{"compound": "AlGeS₃", "space_group": "P3̄1m, No. 162", "method": "DFT (LDA)", "calculated electronic band gap [eV]": 1.71}
{"compound": "Ag3Al5", "space_group": "P2/m", "system": "neutral Ag vacancy (next to 6 Ag and 6 Al), 32-atom cell, Ag-rich", "method": "hybrid DFT (HSE06)", "remark": "doubtful: it includes the strain energy of another functional's geometry", "E_f [eV]": 0.65}
{"compound": "Ag₂HgGeSeTe₃", "space_group": "Cm, No. 8", "system": "(010) face, film 4.4 angstroms in thickness", "method": "DFT (r2SCAN)", "avg. NN distance r_NN [Å]": 2.508, "film thickness t from the outermost nuclear positions [Å]": 4.543, "shortest interatomic distance [Å]": 2.476}
{"compound": "chalcopyrite CuGaSe₂", "system": "Ti_Ga center, substituted fraction x = 1/8", "method": "DFT-PBEsol", "net magnetic moment of the simulation cell (spin only) [μ_B]": 0.926, "largest local magnetic moment (spin contribution) [μ_B]": 0.710}
{"compound": "Ru₃Co₄Ge₂Si₂", "space_group": "P3m1, No. 156", "system": "Pt_Ru center (7-fold site), substituted fraction x = 1/9", "method": "PBEsol+DMFT", "largest persistent d-electron local moment in the paramagnet [μ_B]": 1.065, "largest instantaneous d-electron local moment [μ_B]": 1.700}
{"compound": "Mo₂Pd₁₀CuAg₃", "space_group": "Amm2, No. 38", "method": "EAM (force field)", "V/N [Å³ per atom]": 15.4}
{"compound": "Bi₄SeTe₅", "space_group": "Imm2, No. 44", "method": "OFR2", "density of states within about 0.4 eV of the Fermi energy [states/eV per atom]": 0.614}
{"compound": "Mo₂AlC", "space_group": "R3m, No. 160", "system": "(112̄0) face, film 7.5 angstroms in thickness", "method": "DFT-PBEsol", "surface formation energy [J m⁻²]": 2.72}
{"compound": "AgCl", "space_group": "R3m, No. 160", "system": "(112̄0) face, film 4.2 angstroms in thickness", "method": "WC", "conduction band minimum below the vacuum level [eV]": 3.76, "measured": "AgCl (Fm-3m): electron affinity 3 eV"}
{"compound": "6R-TaS₂", "system": "Na_Ta center (site 2 of 2), substituted fraction x = 1/8", "method": "optB86b-vdW", "density of states within about 0.4 eV of the Fermi energy [states/eV per atom]": 0.487}
{"compound": "InGa3N2Sb2", "space_group": "Cm", "system": "(010) surface, 9.5 Å film", "method": "MACE-MPA-0 (machine-learned potential)", "surface formation energy [J m⁻²]": 0.31}
{"compound": "Ca₂PbSnO₆", "system": "(010)-oriented film, thickness: approx. 12 Å, indexing: ordered cell, substitution: S for outermost O", "method": "HSE12", "calculated E_g (direct) [eV]": 2.321}